Calculated properties

When antiperovskite BiCa3N (Pm-3m) is calculated with strained cells' stresses (r2SCAN), the longitudinal modulus M passed to AMSET is 128 GPa.

When B3F10NO (P1) is calculated with r2SCAN+rVV10, the bulk modulus B is 15 GPa.

When La3Sn (Pm-3m) is calculated with r2SCAN+rVV10, the ΔEf is -0.58 eV per atom.

We ran r2SCAN on the HfMoV(110) surface (Imma) and found that its workfunction is 3.68 eV.

When Ti3Si2N6 (P-3m1) is calculated with r2SCAN, for the best-conducting or the mean polarisation (remark: above a zero of ε1 at 1.79 eV that is too damped to count), the energy of the lowest-lying plasmon mode for the most conducting or the mean polarization is 12.32 eV.

We ran r2SCAN+rVV10, for the best-conducting or the mean polarisation on Sc3Se4 (Cmmm) and found that its energy of the lowest-lying plasmon mode for the most conducting or the mean polarization is 1.20 eV.

When Bi5Ge2O12 (C2/m) is calculated with r2SCAN, the ΔEf is -1.39 eV per atom.

We ran r2SCAN on HfMo6Nb5 (P4/mmm) and found that its theoretical density is 9.91 g/cm^3, its energy above the convex hull of competing phases is 52 meV/atom, its E_coh is 6.10 eV per atom and its density of states at the Fermi energy is 0.78 per eV per atom.

When MgAgP (P-43m) is calculated with r2SCAN, the net magnetization is 0.00 Bohr magnetons per atom.

When Be2CaN2 (I4/mcm) is calculated with HSE06, the theoretical Eg (direct) is 3.79 eV.

When Re2TaW (Fm-3m) is calculated with r2SCAN, the shear modulus μ is 161 GPa and the Young's modulus of elasticity is 415 GPa.

We ran r2SCAN+DMFT at 600 K with U = 8 eV and no U on the anions on Ti2O3 (C2/c) (u: 8.0, double counting: following, bands: r2scan, kelvin: 600, wavelength: 633) (remark: as a metal, which may be false) and found that its paramagnetic gap from the DMFT optics calculation is 0.0 eV, its DMFT reflectance at 633 nm is 20 %, its DMFT-calculated linear absorption coefficient for 633 nm light is 18.6 per μm, its ∫σ_DMFT(ω)dω/∫σ_band(ω)dω for ħω below 0.5 eV is 100 %, its DMFT solar absorptance of a flat metal surface is 59 % and its DMFT luminous transmittance of a 10 nm thick metallic film is 83 %. In experiments on Ti2O3 (R-3c), the band gap is 0.1 eV.

We ran r2SCAN+rVV10 on AgBi5Te2 (P-3m1) and found that its net magnetization is 0.00 Bohr magnetons per atom.

We ran the bands' velocities (r2SCAN, with PBEsol's spin-orbit correction) on MgPt5Si (P4/mmm) (spin-orbit: if heavy) and found that its unscreened free-carrier plasma energy (r2SCAN meta-GGA, any SOC correction included) is 4.34 eV.

When the AgAlCd2S4(001) surface (I-42m) is calculated with r2SCAN, the E_surf is 0.58 J/m2.

When the B4DyNi(041) surface (Pbam) (non-spin-polarized) is calculated with r2SCAN, the E_surf is 1.97 J/m2.